formula & case & functional & remark & molecular adsorption energy (negative if bound) [eV] \\
\hline
W (110), bare & tetrakis(dimethylamido)hafnium adsorbed on a full inhibitor layer of 1,2-ethanedithiol (bound by ethanedithiol → C2H4* + 2 S* + H2; 2.0 per nm²), cell footprint 1.48 nm² & r²SCAN+rVV10 & not checked against measurements; the inhibitors move aside, over an unknown barrier & -1.09 \\
non-crystalline Al$_{2}$O$_{3}$ with 7.2 surface OH groups per square nanometer & MoCl5 adsorbed on a full inhibitor layer of 1,2,4-triazole (bound by triazole + OH* → C2H2N3* + H2O; 2.7 per nm²), cell footprint 1.11 nm² & r²SCAN+rVV10 & not checked against measurements; one patch of a glass that a learned potential made; the slab has a lower form & -1.70 \\
amorphous Si$_{3}$N$_{4}$ with 4.3 NH$_{2}$ and 4.3 NH per 100 Å² of surface & dichlorobis(cyclopentadienyl)hafnium adsorbed on a full inhibitor layer of acetic acid (bound by AcOH + NH2* → C2H3O2* + NH3; 4.3 per nm²), less one molecule per cell,, cell footprint 1.16 nm² & HSE06-D3(BJ)//r²SCAN+rVV10 & not checked against measurements; one patch of a glass that a learned potential made; the slab has a lower form & -1.11 \\
non-crystalline SiO$_{2}$ with 4.1 surface OH groups per square nanometer & tetrakis(dimethylamido)hafnium adsorbed on a full inhibitor layer of trimethoxy(propyl)silane (bound by Si(nPr)(OMe)3 + H* → SiC5H13O2* + CH4O; 2.8 per nm²), less one molecule per cell,, cell footprint 1.45 nm² & ωB97M-V//r²SCAN+rVV10 & not checked against measurements; one patch of a glass that a learned potential made; the slab has a lower form & -0.98 \\